{"formula": "reaction Co(iPr-amd)2* → Co(iPr-amd)* + iPr-amd* on Si-terminated CoSi2(111) precovered with 2.0 N(CH3)2 per nm²", "case": "1.49 nm² cell, iPr-amd: N,N'-diisopropylacetamidinate", "xc": "harmonic transition-state theory on rev-vdW-DF2", "remark": "this method missed its lab check on clean surfaces' barriers; a lower path may have been missed; only an estimate, as no saddle converged; may be too fast, as any rise to the separated fragments isn't counted", "base-10 logarithm of the forward reaction rate constant in s⁻¹ at 200 °C": 3.0, "base-10 logarithm of the forward reaction rate constant in s⁻¹ at 300 °C": 4.2, "base-10 logarithm of the forward reaction rate constant in s⁻¹ at 400 °C": 5.1, "log10(s_r) at 300 °C, with s_r the reactive sticking coefficient without blocking by the layer": -3.9}
{"formula": "reaction Ru(EtCp)(dmpd)* → Ru(EtCp)* + dmpd* on Ru(10-15) precovered with 5.9 CO per nm²", "case": "1.69 nm² cell, dmpd: 2,4-dimethylpentadienyl", "xc": "harmonic transition-state theory on r²SCAN+rVV10//rev-vdW-DF2", "remark": "the same calculation in rev-vdW-DF2 missed its lab check on clean surfaces' barriers; the barrier may be too high, as the path starts above the reactants' lowest state; only an estimate, as no saddle converged; may be too fast, as any rise to the separated fragments isn't counted", "base-10 logarithm of the forward reaction rate constant in s⁻¹ at 200 °C": 7.1, "base-10 logarithm of the forward reaction rate constant in s⁻¹ at 300 °C": 8.3, "base-10 logarithm of the forward reaction rate constant in s⁻¹ at 400 °C": 9.1}
{"formula": "reaction Si2H6* → 2 SiH3* on Si-terminated IrSi(011) (axes b < a < c) precovered with 4.4 PF3 per nm²", "case": "A = 1.57 nm²", "xc": "harmonic transition-state theory on RPBE//rev-vdW-DF2", "remark": "only an estimate, as no saddle converged; further bonds break past the saddle; the reactant is unbound in this method, so this means little", "base-10 logarithm of the forward reaction rate constant in s⁻¹ at 200 °C": -12.3, "base-10 logarithm of the forward reaction rate constant in s⁻¹ at 300 °C": -8.3, "base-10 logarithm of the forward reaction rate constant in s⁻¹ at 400 °C": -5.6}
{"formula": "reaction cyclo[CH(SiCl2)CHCHCHCH]* → cyclo[CH(SiCl)CHCHCHCH]* + Cl* on Si/Ti-terminated C54-TiSi2(131) (axes a < b < c)", "xc": "harmonic transition-state theory on r²SCAN+rVV10//rev-vdW-DF2", "remark": "the same calculation in rev-vdW-DF2 missed its lab check on barriers; the saddle has no imaginary mode on a rigid slab; the barrier may be too low, as DFT didn't follow the whole path", "base-10 logarithm of the forward reaction rate constant in s⁻¹ at 200 °C": 11.1, "base-10 logarithm of the forward reaction rate constant in s⁻¹ at 300 °C": 11.4, "base-10 logarithm of the forward reaction rate constant in s⁻¹ at 400 °C": 11.6, "log10 of the backward rate constant in site⁻¹ s⁻¹ at 300 °C and unit coverages": 6.6}